Computed values

crystal	symmetry	system	method	remark	result
R-3c AlF3(10-14) on Fm-3m CaF2(110)	-	-	r²SCAN+rVV10	-	work of separation W$_{sep}$ 1.15 J m-2; shortest nearest-neighbor distance across the interface 1.75 Å; interface dipole Δ 3.87 eV
Fm-3m SrO(100) on Fd-3m Gd2Ti2O7(100)	-	-	r²SCAN+rVV10 with HSE06 band edges	4f levels left out	VBO (SrO − Gd$_{2}$Ti$_{2}$O$_{7}$) 0.569 eV; CBO (SrO − Gd$_{2}$Ti$_{2}$O$_{7}$) 0.853 eV
orthorhombic GaIr4Pr	Pmma	-	r2SCAN meta-GGA	-	enthalpy of formation -0.56 eV/atom
SrHfO$_{3}$(001) on a SrSnO$_{3}$(001) substrate, lattice match 2	-	-	r²SCAN+rVV10 with HSE06 band edges	-	VBO (SrHfO$_{3}$ − SrSnO$_{3}$) 0.0997 eV; CBO (SrHfO$_{3}$ − SrSnO$_{3}$) 2.27 eV
Rh(110) deposited on PrHg(110), lattice match 2	-	-	r²SCAN+rVV10	-	work of separation W$_{sep}$ 4.01 J m-2; shortest nearest-neighbor distance across the interface 2.72 Å; contact potential difference Φ(Rh) − Φ(PrHg) 1.15 eV
BiTi$_{8}$O$_{7}$(010) deposited on PbBr$_{2}$(001)	-	-	r²SCAN+rVV10	-	shortest nearest-neighbor distance across the interface 2.67 Å; interface dipole Δ -0.304 eV
F-43m AlAs(110) on Cmcm InI(010)	-	-	r²SCAN+rVV10	-	work of separation W$_{sep}$ 0.487 J m-2; shortest nearest-neighbor distance across the interface 2.66 Å; interface dipole Δ 0.835 eV
double perovskite Sr$_{2}$InSbO$_{6}$	-	partner: Ag(001)	r2SCAN meta-GGA	-	r2SCAN work of adhesion to Ag(001) 0.89 J m-2; wetting ratio with the silver (001) surface calculated using the r²SCAN meta-GGA 0.44